crystal	space group	system	theory	distance from the Cu atom to its nearest neighbour, O (charge +2) [Å]	displacement of the Cu atom from the lattice site (charge +2) [Å]	distance from the Cu atom to its nearest neighbour, O (charge 0) [Å]	displacement of the Cu atom from the lattice site (charge 0) [Å]	distance from the Cu atom to its nearest neighbour, O (charge -1) [Å]	displacement of the Cu atom from the lattice site (charge -1) [Å]
α-quartz GeO2	P3121, trigonal	Cu(Ge) defect	DD-RSH-CAM	1.76	0.89	1.80	0.44	1.79	0.16